| Compound | Symmetry | Case | Functional | Remark | Result |
|---|---|---|---|---|---|
| tetragonal CdCrRh4Ga2 | P4/mmm, #123 | - | HSE | - | volume 14 Å³/atom |
| rhombohedral NaBrF6 | R-3m, #166 | - | PBEsol+D3(BJ) | doubtful | electron effective mass 2.48 m_e |
| La2Rh4Si4ON | P4/mmm | - | vdW-DF-cx | doubtful: it includes the strain energy of another functional's geometry | formation energy -1.3 eV/atom |
| orthorhombic Ta5Ni | Cmmm, #65 | - | SCAN | doubtful: it includes the strain energy of another functional's geometry | formation energy 0.0 eV/atom |
| orthorhombic Sr2CuCrO3S | Pmmn, #59 | uudd state | PBEsol+U | - | largest spin moment on one atom 2.325 μB; energy relative to the parallel start 5.169 meV per Cr atom |
| KNaTl2Cl8 | I-4 | - | DD-r2SCANH | - | computed band gap 4.9 eV |
| hexagonal Hf3RhMn2Al3 | P-62m, #189 | - | GGA-PBEsol | - | lowest optical phonon at the zone centre (negative if imaginary) 101.0 cm⁻¹ |
| monoclinic CrCu5 | Cm, #8 | - | GGA-PBEsol | - | volume 12 Å³/atom |
| orthorhombic TaAsSe | Immm, #71 | same cell size and shape as TaAsTe | vdW-DF3-opt1 | - | density of states within about 0.2 eV of the Fermi level 0.520 states/eV per atom |
| orthorhombic Ag2In3Bi | Fmm2, #42 | - | BEEF-vdW | - | volume 26 Å³/atom |
| monoclinic PTeSe3 | P2_1/m, #11 | external pressure of 6 GPa | r²SCAN | - | density 6.086 g/cm³; mean distance to the nearest neighbour 2.564 Å; mean distance from the P site to its 5 nearest neighbours 2.445 Å |
| monoclinic Co2SiGe | Cm, #8 | uniaxial strain ∥ [001]: +1.6% | MACE-MPA-0 (machine-learned potential) | - | volume 13 Å³/atom |
| monoclinic TiMoTaC3 | C2/c, #15 | - | WC | doubtful: it includes the strain energy of another functional's geometry | formation energy -0.6 eV/atom |
| SnPt2SeS2 | C2/m | - | PET-OMat-S (machine-learned potential) | without LO-TO splitting | highest zone-center phonon 352 cm-1 |
| monoclinic TaTiSe4 | P2/m, #10 | - | rev-vdW-DF2 | - | density of states within about 0.2 eV of the Fermi level 0.478 states/eV per atom |
| rhombohedral Sc2SeTe2 | R-3m, #166 | - | r2SCAN+rVV10 | - | lattice constant a 3.995 Å; lattice constant c 29.79 Å; density 5.130 g/cm³; mean distance to the nearest neighbour 2.826 Å; shortest distance from Sc to its first shell of neighbours 2.817 Å; longest distance from Sc to its first shell of neighbours 2.865 Å |